Simulation summary

1. trigonal Y3Ag2Al in P-3m1: DFT (PBEsol) room-temperature resistivity 54 μΩ cm
2. rhombohedral Y2InAlS6 in R3: DFT (PBEsol) bulk modulus 75 GPa
3. orthorhombic InAlB2Sb4 in Pmm2: PET-MAD-S 1.6 (machine-learned potential) bulk modulus 66 GPa
4. hexagonal Fe3PbSn2 in P6/mmm: HSE06 hybrid DFT (remark: not the ground state; doubtful) elastic modulus C44 30.44 GPa, ν_H 0.254, longitudinal sound velocity v_l (polycrystalline) 3.899 km/s, polycrystalline shear wave velocity 2.240 km/s, θ_D from elastic constants 273.4 K
5. monoclinic CdIn2GeSbAs3 in Cm, uniaxial strain ε = -0.75% along [010]: DFT (PBEsol) average volume per atom 28 Å^3/atom
6. triclinic Ga4Se3S5 in P1, ε_biax = +1.2% in the (001) plane: r2SCAN meta-GGA softest optical mode frequency at q = 0 (negative if unstable) 52.44 cm^-1, mean electronic dielectric constant ε_∞ 6.220, orientationally averaged refractive index in the long-wavelength limit 2.494
7. orthorhombic carbon diselenide in C2221: DD-r2SCANH calculated band gap E_g 1.5 eV
8. orthorhombic Li3IrO4 in Cmmm: r2SCAN meta-GGA (remark: not the ground state) average volume per atom 9 Å^3/atom
9. orthorhombic Al3As2Sb in Cmc21: HSE03 calculated band gap E_g 1.7 eV
10. monoclinic silicon in P21/m: HSE06 hybrid DFT calculated band gap E_g 0.8 eV; vs experiment: Si (cubic, Fd-3m): band gap 1.11 eV
11. orthorhombic Sc2Pt4ZnCd in Cmmm: HSE06 hybrid DFT average volume per atom 16 Å^3/atom
12. rhombohedral CsNaPdH2 in R3m: N12 (remark: without LO-TO splitting) maximum zone-center phonon frequency (no LO-TO splitting) 1838 cm^-1